Calculated properties

Compound & System & Functional & Remark & Lower limit of log10 of the uptake rate on oxidised Co over that on SiO2 (250 °C) & Lower limit of log10 of the uptake rate on oxidised Co over that on SiO2 (400 °C) & Lower limit of log10 of the uptake rate on oxidised Co over that on SiO2 (550 °C) & Upper limit of log10 of the uptake rate on oxidised Co over that on SiO2 (250 °C) & Upper limit of log10 of the uptake rate on oxidised Co over that on SiO2 (400 °C) & Upper limit of log10 of the uptake rate on oxidised Co over that on SiO2 (550 °C) \\
\hline
wurtzite CoO(0001) with 5.7 bridging OH per nm² (a model of cobalt's native oxide) versus amorphous SiO2 with 4.1 OH per nm² & initial uptake of MoCl5 after the inhibitor butanethiol (100 Pa; a full layer wherever it stays), precursor supplied at 10 Pa & transition-state theory on optB88-vdW//r2SCAN+rVV10 (no better than guessing on published processes) & r2SCAN+rVV10 missed its lab check on sticking probabilities; first steps on ideal surfaces, not a film's selectivity; one patch of a glass that a learned potential made; the limits are for a further step that takes 1 s or no time; the slab has a lower form; this approach missed its lab check on selectivity; this method nearly closes the oxide's gap; uptake on SiO2 may be too low; uptake on oxidised Co is rough & -20.3 & -16.3 & -14.1 & -18.8 & -15.2 & -12.5 \\